First-principles data

[TASK on r2SCAN+rVV10 geometries] HfS₂ (P-3m1) with 2.08% Re substitution for Hf (3.1×10²⁰ cm⁻³), layered bulk, neutral dopants in a periodic supercell, undoped r2SCAN+rVV10 lattice parameters, without SOC (remark: not checked against measurements): centroid of the majority-spin Re d resonance in the valence band relative to E_VBM = -0.11 eV, bottom of the majority-spin Re d level in the valence band (above the valence band edge) = -0.22 eV, upper edge of the Re d states within the valence band in the majority-spin channel, referred to the VBM = -0.02 eV, filling of the majority-spin Re d level in the valence band = 100 %, share on Re of the majority-spin Re d level in the valence band = 39 %